Computed values

1. SiO2(101) (α-cristobalite, 4.9 single silanols/nm²), reaction O-InMe2* + MeNH2 → O-InMe(NHMe)* + CH4 (co-reactant's ligand exchange; following O-H* + InMe3 → O-InMe2* + CH4; the grafted In is bonded to one O and one OH of the surface), in-plane supercell area of 1.63 nm²: r2SCAN+rVV10 (remark: includes a rearrangement of the surface) zero-point energy correction to the adsorption energy before reaction 0.04 eV